the aqueous oxidation of the Si-H bond of SiH(SiH3)(OH)-H (a cluster model of silicon) by peracetic acid, 3 further explicit waters, etchant at 1 mol/L, multistep oxidation; r2SCAN-D4/SMD//B3LYP-D4 (remark: this method missed its lab check; in ωB97M-V/SMD it lies below a neighboring minimum, so is no barrier from that side); ΔG‡(TS1) relative to separated reactants (Si–O formation + 2 H transfers, 25 °C) 54.4 kJ/mol
breaking of the Si-N bond of Si(SiH3)(NH2)2-NHSiH3 by HF in water (silicon-rich nitride cluster model), extra explicit waters: 3, etchant: 1 M, mechanism: associative; PBE0-D3(BJ)/SMD//B3LYP-D4 (remark: this method missed its lab check); free energy of the Si–F bond-forming transition state TS1 relative to the isolated reactants at 25 °C 10.6 kJ/mol
Si-Si bond oxidation by H2SO5 in water (silicon cluster model SiF3-SiH3), microsolvated by 3 additional waters, 1 M etchant with its components preassociated, oxidation via a stepwise route; r2SCAN-D4/SMD//B3LYP-D4 (remark: this method missed its lab check; in ωB97M-V/SMD it lies below a neighboring minimum, so is no barrier from that side); ΔG_TS1 referenced to the separate reactants (Si–O bond making and H transfer, T = 25 °C) 43.3 kJ/mol
aqueous OH⁻ cleavage of the Si-As bond of the SiF3-AsH2 cluster, a model of arsenic-doped silicon, extra explicit waters: 3, etchant: 1 M, mechanism: associative; PBE0-D3(BJ)/SMD//B3LYP-D4 (remark: this method missed its lab check; no saddle was found, so a constrained structure stands in for it); ΔG_TS1 referenced to the separate reactants (Si–O bond making and H transfer, T = 25 °C) 41.5 kJ/mol
reaction of the OH⁻ anion with Si(OSiH3)2F–OSiH3 (model compound for SiO2) that cleaves the Si–O linkage in water, extra explicit waters: 3, etchant: 1 M, mechanism: associative; ωB97M-V/C-PCM//B3LYP-D4 (remark: this method missed its lab check; no saddle was found, so a constrained structure stands in for it); free energy of the Si–O bond-forming transition state TS1 relative to the isolated reactants at 25 °C 36.8 kJ/mol
Ge–O bond-breaking reaction between HF2⁻ and GeF3-OSi(OH)3 (germanium silicate in the cluster approximation) under aqueous conditions, extra explicit waters: 3, etchant: 1 M, mechanism: associative; r2SCAN-D4/SMD//B3LYP-D4 (remark: this method missed its lab check; no saddle was found, so a constrained structure stands in for it); ΔG_TS1 referenced to the separate reactants (Ge–F bond making and H transfer, T = 25 °C) -3.0 kJ/mol
Ge–Si bond oxidation in Ge(SiH3)(OH)F-SiH3 (SiGe model cluster) by aqueous HO2⁻, 3 extra explicit H2O, [etchant] = 1 M, multistep oxidation pathway; ωB97M-V/C-PCM//B3LYP-D4 (remark: this method missed its lab check; no saddle was found, so a constrained structure stands in for it); free energy of the Si–O bond-forming transition state TS1 relative to the isolated reactants at 25 °C 11.4 kJ/mol; G(TS2) − G(separated reactants) for the Ge–Si bond-breaking step at 25 °C -24.5 kJ/mol
breaking of the W-O bond in a cluster model of WO3, WO2(OH)-OWO2OH, by aqueous H2O2 along a pathway that preserves the latter's O-O bond, 3 additional explicit water molecules, 1 M etchant, pathway in which the metal first binds the incoming group; PBE0-D3(BJ)/SMD//B3LYP-D4 (remark: this method missed its lab check; includes the metal's uptake of water; the metal may hold too few waters; forms with a further bridge, which can be much lower, were left out); free energy of the W–O bond-forming transition state TS1 relative to the isolated reactants at 25 °C -6.3 kJ/mol; Gibbs energy change at 25 °C from the separated reactants to the first intermediate (bond uncleaved, metal bearing a new group other than water) -19.6 kJ/mol; ΔG of TS2 vs. separated reactants (H transfer, 25 °C) 7.5 kJ/mol; Gibbs free energy of the second intermediate (bond intact, new non-water ligand on the metal) relative to the separated reactants at 25 °C -16.8 kJ/mol; G_rel of the 3rd TS (W–O bond scission with H transfer, T = 25 °C, zero at isolated reactants) -13.1 kJ/mol
aqueous Si(OH)3-OSiH3 + H3PO4 reaction (Si–O cleavage, SiO2 cluster model), extra explicit waters: 2, etchant: 1 M, mechanism: associative; LC-ωPBE-D3(BJ)/SMD//B3LYP-D4 (remark: this method missed its lab check; a structure keeps a stray imaginary mode); free energy of the Si–O bond-forming transition state TS1 relative to the isolated reactants at 25 °C 43.9 kJ/mol; Gibbs free energy of the second intermediate (adduct) relative to the separated reactants at 25 °C 55.1 kJ/mol
aqueous GaCl2(H2O)-AsH2 + HBr reaction (Ga–As cleavage, GaAs cluster model), 1 M pre-complexed etchant, +3 explicit H2O, new metal-ligand bond forms first; ωB97M-V/C-PCM//B3LYP-D4 (remark: this method missed its lab check; includes the metal's uptake of water; the metal may hold too few waters); free energy of activation for the first step (Ga–Br bond formation with Ga–O bond scission and H transfer) measured from the separated reactants at 25 °C 36.4 kJ/mol; Gibbs energy change at 25 °C from the separated reactants to the first intermediate (bond uncleaved, metal bearing a new group other than water) -3.5 kJ/mol; ΔG of TS2 vs. separated reactants (H transfer, 25 °C) 45.2 kJ/mol
H3PO4-assisted hydrolysis of the Si–O bond in the SiO2 cluster model SiF3-OSi(OSiH3)3 in aqueous solution, extra explicit waters: 3, etchant: 1 M, mechanism: associative; LC-ωPBE-D3(BJ)/SMD//B3LYP-D4 (remark: this method missed its lab check; no saddle was found, so a constrained structure stands in for it); free energy of the Si–O bond-forming transition state TS1 relative to the isolated reactants at 25 °C 27.6 kJ/mol
H2O2/NH3 oxidation of the Ge-Ge bond in GeH(OH)2-GeH3, a cluster model of germanium, in water, microsolvated by 3 additional waters, 1 M etchant with its components preassociated, oxidation via a stepwise route; ωB97M-V/SMD//B3LYP-D4 (remark: this method missed its lab check; in ωB97M-V/SMD it lies below a neighboring minimum, so is no barrier from that side); ΔG_TS1 referenced to the separate reactants (Ge–O bond making and H transfer, T = 25 °C) 37.7 kJ/mol
Si–O bond scission by water in the low-k SiOCH cluster model Si(CH3)2F–OSiH3 under aqueous conditions, associative reaction in pure water with 3 more waters included explicitly; DLPNO-CCSD(T)/CBS//B3LYP-D4 plus ωB97M-V/SMD solvation (remark: this method missed its lab check; no saddle was found, so a constrained structure stands in for it; in ωB97M-V/SMD it lies below a neighboring minimum, so is no barrier from that side); free energy of the Si–O bond-forming transition state TS1 relative to the isolated reactants at 25 °C 97.2 kJ/mol
aqueous cleavage of the Si-O bond of Si(OH)3-OAl(OH)3⁻ (a cluster model of a silicate of Al) by water (helped by H3PO4), extra explicit waters: 3, etchant: 1 M, mechanism: associative; r2SCAN-D4/SMD//B3LYP-D4 (remark: this method missed its lab check; in ωB97M-V/SMD it lies below a neighboring minimum, so is no barrier from that side; includes the metal's uptake of water; the metal may hold too few waters; forms with a further bridge, which can be much lower, were left out); ΔG_TS1 referenced to the separate reactants (Si–O bond making and H transfer, T = 25 °C) 40.5 kJ/mol; ΔG of TS2 vs. separated reactants (H transfer, 25 °C) 34.0 kJ/mol
H2O2 oxidation of the Si-H bond in SiH2(NH2)-H, a cluster model of hydrogen-rich nitride or polysilazane, in water, 3 extra explicit H2O, [etchant] = 1 M, multistep oxidation pathway; LC-ωPBE-D3(BJ)/SMD//B3LYP-D4 (remark: this method missed its lab check; no saddle was found, so a constrained structure stands in for it); free energy of the Si–O bond-forming transition state TS1 relative to the isolated reactants at 25 °C 67.8 kJ/mol
aqueous-phase oxidation of the Si-Si bond of SiF3-Si(GeH3)3 (SiGe cluster model) by HO2⁻, 3 extra explicit H2O, [etchant] = 1 M, multistep oxidation pathway; r2SCAN-D4/SMD//B3LYP-D4 (remark: this method missed its lab check; no saddle was found, so a constrained structure stands in for it); free energy of the Si–O bond-forming transition state TS1 relative to the isolated reactants at 25 °C 27.1 kJ/mol
the aqueous oxidation of the Si-Si bond of Si(SiH3)(OH)2-SiH3 (a cluster model of silicon) by H2O2, 2 further explicit waters, etchant at 1 mol/L, multistep oxidation; ωB97M-V/SMD//B3LYP-D4 (remark: this method missed its lab check; in ωB97M-V/SMD it lies below a neighboring minimum, so is no barrier from that side); ΔG‡(TS1) relative to separated reactants (Si–O formation + 2 H transfers, 25 °C) 77.9 kJ/mol; ΔG of TS2 vs. separated reactants (H transfer, 25 °C) 74.6 kJ/mol
the aqueous oxidation of the Si-Si bond of SiHF2-SiH3 (a cluster model of silicon) by H2O2 with F⁻, 3 further explicit waters, etchant at 1 mol/L, its parts already together, multistep oxidation; ωB97M-V/C-PCM//B3LYP-D4 (remark: this method missed its lab check; no saddle was found, so a constrained structure stands in for it); free energy of the Si–O bond-forming transition state TS1 relative to the isolated reactants at 25 °C 16.7 kJ/mol
the aqueous cleavage of the Si-O bond of SiH2(SiH3)-OH (a cluster model of silicon) by water (helped by H3PO4), 3 further explicit waters, etchant at 1 mol/L, associative path; r2SCAN-D4/SMD//B3LYP-D4 (remark: this method missed its lab check; in ωB97M-V/SMD it lies below a neighboring minimum, so is no barrier from that side); ΔG_TS1 referenced to the separate reactants (Si–O bond making and H transfer, T = 25 °C) 52.1 kJ/mol
Ge-Ge bond cleavage in GeH2(GeH3)-GeH3 (a cluster model of germanium) by HF2⁻ in aqueous solution, 6 additional explicit water molecules, 1 M etchant, direct pathway without adduct formation; r2SCAN-D4/SMD//B3LYP-D4 (remark: this method missed its lab check; no saddle was found, so a constrained structure stands in for it); Gibbs energy of the first transition state relative to the separated reactants, Ge-F forms, Ge-Ge breaks and 2 H transfers, 25 °C 153.9 kJ/mol
aq. H2O2 oxidation of SiH2(OH)-SnH3 (Si-Sn bond, SiGeSn cluster model), 3 extra explicit H2O, [etchant] = 1 M, multistep oxidation pathway; ωB97M-V/SMD//B3LYP-D4 (remark: this method missed its lab check; in ωB97M-V/SMD it lies below a neighboring minimum, so is no barrier from that side); ΔG‡(TS1) relative to separated reactants (Si–O formation + 2 H transfers, 25 °C) 69.5 kJ/mol; relative Gibbs energy of TS2 (2 H transfers, 25 °C, separated reactants = 0) 68.9 kJ/mol
cleavage of the Ge–Si bond by aqueous F⁻ in the Ge(SiH3)(OH)F-SiH3 cluster model of SiGe, extra explicit waters: 3, etchant: 1 M, mechanism: associative; r2SCAN-D4/SMD//B3LYP-D4 (remark: this method missed its lab check; no saddle was found, so a constrained structure stands in for it); free energy of the Ge–F bond-forming transition state TS1 relative to the isolated reactants at 25 °C 33.2 kJ/mol
breaking of the germanium–germanium bond in GeH(GeH3)2-GeH3 (a molecular model of germanium) by the OH⁻ anion with the N(CH3)4⁺ cation in water, microsolvated by 3 additional H2O, c(preassociated etchant) = 1 mol/L, direct path without an adduct; ωB97M-V/C-PCM//B3LYP-D4 (remark: this method missed its lab check; no saddle was found, so a constrained structure stands in for it); free energy ΔG at 25 °C of the first activated complex, in which Ge-O forms as Ge-Ge breaks, taking the separated reactants as zero 86.9 kJ/mol
aqueous oxidation of the Si-Si bond of Si(OSiH3)(SiH3)(OH)-SiH3 (a cluster model of silicon with oxygen) by peracetic acid, 3 extra explicit H2O, [etchant] = 1 M, multistep oxidation pathway; r2SCAN-D4/SMD//B3LYP-D4 (remark: this method missed its lab check; no saddle was found, so a constrained structure stands in for it); free energy of the Si–O bond-forming transition state TS1 relative to the isolated reactants at 25 °C 55.1 kJ/mol